Simulation summary

pair of neutral Be and Tl atoms in vacuum, lowest electronic state found, head-on collision, by centre-of-mass energy by scalar-relativistic PBE0 (remark: not checked against measurements) => distance of closest approach (at 1000 eV) 0.4034 Å, distance of closest approach (at 3000 eV) 0.2578 Å
pair of neutral Y and I atoms in vacuum, lowest electronic state found, head-on collision, by centre-of-mass energy by scalar-relativistic CCSD(T) (remark: not checked against measurements) => distance of closest approach (at 3000 eV) 0.4987 Å